Formula  Symmetry  System  Theory  Result
Sn3Ge2Si3  P3m1  -  HISS  elastic constant C33 167.2 GPa; elastic constant C44 38.50 GPa; Poisson's ratio (Hill average) 0.242; Vickers hardness (empirical estimate) 6.399 GPa; longitudinal speed of sound in a polycrystal 5.117 km/s; transverse speed of sound in a polycrystal 2.983 km/s
Al5InP6  No. 146  -  PBEsol+D3(BJ)  mean electron effective mass 0.33 electron masses
YCuGa5  P4/mmm  -  DFT-PBEsol  density of states within about 0.2 eV of the Fermi level 0.386 states/eV per atom
GaNaFr2Cl5F  No. 107  -  DFT-PBEsol  mean electronic relative permittivity 3.074; long-wavelength refractive index (mean over directions) 1.753; birefringence (extraordinary less ordinary index) -0.025
Ti3Ta3C4Si2  P3m1  -  DFT-HSE06  calculated band gap 0.00 eV
TiHf2S6  No. 164  biaxial ε∥ = +2%, (0001) plane  DFT (LDA)  energy relative to the unstrained cell 7.879 meV/atom; mean in-plane stress, positive in tension 3.327 GPa
Pb4CdSTe4  R3m  +1.2% shear strain between [11-20] and [1-100]  DFT-HSE06  lowest optical phonon at the zone centre (negative if imaginary) 19.63 cm⁻¹
NiPdIrTa  No. 119  -  PBEsol+SOC  calculated band gap 0.00 eV